Within r²SCAN+rVV10, HfPtS2Se2 [C2/m, #12] is found to have a me* of 0.28 m₀. ZnCd3O8 [R-3] was studied in r²SCAN+rVV10, where its me* equals 1.39 m₀. Within GLLB-SC, MgCdSnS3 [P3m1] is found to have a me* of 0.33 m₀. In2Se5 [I4/m, #87] was studied in DFT (PBEsol), where its me* equals 0.18 m₀.